Compound  Case  Theory  Remark  Surface segregation energy from a substitutional site in bulk Ru, solute at its most stable site on either fracture surface (negative if bound) [eV]
P at the symmetric [1-210] tilt grain boundary with (10-13) boundary plane in hcp Ru  one impurity atom per 0.67 nm²  r2SCAN  not checked against measurements; the host has moments that may be an artifact  -3.21